Task: estimate the r²SCAN+D4 result for PtC₈S₄F₁₂ in #14.
Answer: net spin moment 0.00 μ_B/atom

Task: estimate the r²SCAN result for MnCo₅Ga₄ in #123.
Answer: net spin moment 0.48 μ_B/atom